Crystal	Case	Theory	Remark	Result
a-Si3N4 with 4.3 NH2/nm² and 4.3 NH/nm²	reaction Mo(CO)6 → MoC6O6(NH2)* (in which the surface's Si-N bond parts, with what it took from the surface in brackets) at a full inhibitor layer of benzenethiol (bound by PhSH + NH2* → C6H5S* + NH3; 3.4 per nm²), at a gas pressure of 10 Pa, in a 1.16 nm² simulation cell	transition-state theory on r2SCAN+rVV10	not checked against measurements; its edge-sharing tetrahedra may be unusually reactive; one patch of a glass that a learned potential made; the slab has a lower form; with estimated vibrations	lg(A/s⁻¹) for the forward reaction of the adsorbed reactant, T = 250 °C 12.2; common logarithm of the forward reaction rate coefficient (per second, from the adsorbed state) at 250 °C -15.9
a 6-atom Sn cluster on α-cristobalite SiO2(101) with 4.9 F per nm²	unreacted with the surface	r2SCAN+rVV10	this method missed its lab check; the flat form isn't level	energy of the heaped or upright form less the flat-lying form -1.55 eV